Calculations on the reaction O-[C5H13O2Si]* + Hf(NMe2)4 → O-Hf(NMe2)3* + [C5H13O2Si]NMe2 (Hf(NMe2)4 = tetrakis(dimethylamido)hafnium) at a full inhibitor layer of trimethoxy(propyl)silane (bound by Si(nPr)(OMe)3 + H* → SiC5H13O2* + CH4O; 2.8 per nm²) on amorphous SiO2 surface with an OH density of 4.1 nm⁻² (1.45 nm² cell, gas at 10 Pa) with transition-state theory on ωB97M-V//r2SCAN+rVV10 (remark: not checked against measurements; one patch of a glass that a learned potential made; the slab has a lower form; with estimated vibrations) yield a log10 of the first-order rate constant for reaction of the adsorbed species, in s⁻¹, at 250 °C of -12.6.